Calculated properties

monoclinic HfO2 [P21/c], tantalum-lanthanum pair (Ta_Hf–La_Hf), charge +1, spin 1/2, about C1 symmetry, nucleus: Hf with 7 O at 2.02 to 2.49 Å, 2.04 Å from the atom with the most spin; HSE06 (remark: the isotropic part lacks core polarization); ¹⁷⁷Hf isotropic hyperfine parameter a_iso: -22.0 MHz; dipolar ¹⁷⁷Hf hyperfine coupling constant T (A∥ = a_iso + 2T): -0.96 MHz